crystal  space group  method  site magnetic moment (max.) [μB]  magnetization [T]  magnitude of the spin polarisation P at the Fermi energy [%]  energy gain of the FM state over the most stable alternative spin configuration [meV per magnetic atom]
BaV₂As₂  I4/mmm, No. 139  r²SCAN  1.54  0.00  0.0  -122